{"compound": "C2/c Ta6S(001) on P42/mnm MgF2(101)", "method": "r2SCAN+rVV10", "shortest distance across [Å]": 2.07, "interface dipole [eV]": 0.33}
{"compound": "Ga0.3125In0.6875As–Al0.3125In0.6875As heterointerface, pseudomorphic on InP(001)", "method": "HSE06 with spin–orbit coupling", "electron barrier from the first layer into the second [eV]": 0.374, "hole barrier from the first layer into the second [eV]": 0.152, "theoretical first layer's gap [eV]": 0.477, "theoretical second layer's gap [eV]": 1.003}